Simulation summary

With scalar-relativistic MP2, we obtain for a pair of neutral Ti and Rb atoms in vacuum (head-on impact, CM-frame energies, lowest electronic state obtained) (remark: not checked against measurements; less sure, as one determinant describes the pair poorly) a minimum interatomic separation R_min in a collision at 1 eV of 2.489 angstrom and a minimum interatomic separation R_min in a collision at 3 eV of 2.036 angstrom.